Computed values

tetragonal BiIn(001) slab [P4/nmm]
functional: RPBE
adsorption energy of H by RPBE: 0.86 eV
adsorption energy of HCOO by RPBE: 0.10 eV
adsorption energy of H less that of HCOO by RPBE: 0.76 eV

rhombohedral Sr<sub>7</sub>O<sub>17</sub>As<sub>4</sub> [R-3m]
functional: HSE06
computed least direct gap: 4.98 eV
computed band gap with spin-orbit coupling: 4.97 eV

monoclinic TiCoLa<sub>2</sub>O<sub>6</sub> [P2<sub>1</sub>/c]
functional: r²SCAN+U
bulk modulus: 165 GPa

Hf2BBi2 [R-3m]
functional: r2SCAN
bulk modulus: 41 GPa

tetragonal CoHoC(101) slab [P4<sub>2</sub>/mmc]
functional: PET-MAD
adsorption energy of whole CH4 by a learned potential, which relaxed the structures: -0.48 eV

Mn2Ni3Sb4 [P42/m]
functional: r2SCAN
volume: 19.5 Å³/atom

orthorhombic Hf<sub>2</sub>Sr<sub>3</sub>BaO<sub>7</sub>S [Cmmm]
functional: r2SCAN
net moment: 0.00 μB/atom

rhombohedral Zr<sub>15</sub>CrO<sub>6</sub>N<sub>18</sub>(40-41) slab [R3], spin-unpolarized
functional: r2SCAN
surface energy: 1.30 J/m2